{"formula": "VTaO4", "sg": "Cmmm", "case": "+2.4% uniaxial strain along [001]", "xc": "PET-OMat-S (machine-learned potential)", "average volume per atom [Å3/atom]": 11.6}
{"formula": "Sb4N5", "sg": "I4/m, no. 87", "xc": "DFT (PBE)", "average volume per atom [Å3/atom]": 15.4}